First-principles data

Q: What does DFT-HSE06 give for Bi₂O₂Te (No. 139) (sheared by +4.5% between the [100] and [001] axes)?
A: The calculated band gap is 0.3 eV.

Q: What does DFT-r2SCAN give for W₂CoAl₃ (No. 166) (under biaxial strain of -1.5% in the (0001) plane)?
A: The calculated band gap is 0.0 eV.

Q: What does DFT-HSE06 give for SnPb₂STe₂ (No. 44)?
A: The calculated band gap is 0.5 eV.

Task: estimate the DFT-HSE06 result for Zr₃TiO₈ (No. 215) (under an applied pressure of 5 GPa).
Answer: calculated band gap 5.3 eV

Q: What does DFT-HSE06 give for Li₂BaCrO₄ (No. 121) (+−+− spin arrangement)?
A: The calculated band gap is 3.6 eV.

Task: estimate the DFT-r2SCAN result for Cr5Pb (Cmmm).
Answer: calculated band gap 0.0 eV

Q: What does r2SCAN50 give for InSb₃S₂Te₄ (No. 6) (under biaxial strain of +1% in the (001) plane)?
A: The calculated band gap is 2.1 eV.

Task: estimate the DFT-r2SCAN result for Fe₃Mn₂Pt₄Ag₃ (No. 10).
Answer: calculated band gap 0.0 eV

Q: What does DFT-HSE06 give for CrPb₄S₂Te₃ (No. 107)?
A: The calculated band gap is 0.0 eV.

Task: estimate the DFT-PBEsol result for Cd₂InSbO₆ (No. 146) (uniaxial [0001] strain of +2.25%, laterally clamped).
Answer: calculated band gap 0.5 eV

Q: What does RS-DDH give for Ca₂AuO₂Cl (No. 166) (under biaxial strain of +2% in the (0001) plane) (remark: doubtful: the k-points may have missed a band edge, or a crossing of bands)?
A: The calculated band gap is 4.9 eV.

Task: estimate the DFT-HSE06 result for Fe₅Ni₆Al (No. 71) (+0.75% [001] uniaxial strain).
Answer: calculated band gap 0.0 eV